(100)-oriented SrIrBN surface [P4/nmm, #129], 16.9 Å thick layer
functional: HSE12
electron work function: 3.7 eV

Ti4TaCo5 [P4/mmm, #123]
functional: r2SCAN meta-GGA
heat of formation: -0.4 eV per atom

Pd10Pb2BiSb [I4/mmm, #139]
functional: r2SCAN meta-GGA
heat of formation: -0.3 eV per atom

(10-10)-oriented PdNiIn3 surface [P-3m1, #164], 3.8 Å thick layer
functional: HSE06 hybrid DFT
electron work function: 4.1 eV